DFT results

When ZrTaGe2Si2 (space group C2) is calculated with PBEsol, the ⟨d⟩ from the Zr site to its 14 NNs is 2.947 Å.
When ZrNbMo2 (space group P2/m) is calculated with PBEsol, the ⟨d⟩ from the Zr site to its 14 NNs is 3.004 Å.